First-principles data

- VCrFe10Pd4 (Cmmm): r²SCAN (remark: doubtful) calculated band gap 0.00 eV
- RbCaBrI2 (P21/m): HSE06 calculated band gap 4.96 eV
- LiMg3W2Pd18 (I4mm): HSE06 calculated band gap 0.00 eV
- MgSc4PdCu2 (11-20) (R-3m), 7.0 Å slab: r²SCAN calculated band gap 0.00 eV
- Cu2AlGaSe2Te2 (C2): MGGAC calculated band gap 1.40 eV
- AgCdHgBSe4 (I-4): HSE06 calculated band gap 0.71 eV
- NbVC (Pnma), (100) surface, 15.7 Å film: BLYP calculated band gap 0.00 eV
- FeCo8Ni3 (P-31m): optB88-vdW calculated band gap 0.00 eV
- In2Ga2SSe3 (Pm), sheet, 2 layers: r2SCAN+D3(BJ) calculated band gap 1.65 eV
- TiBr2 (C2/m), free-standing 2D crystal, 2L: rVV10 calculated band gap 0.21 eV
- MgSc5Ni4 (P4/mmm): HSE06 calculated band gap 0.00 eV
- PdAgF4 (P2_1/c): r²SCAN (remark: doubtful: a missing or small moment may come from starting with too little spin, or none) calculated band gap 0.00 eV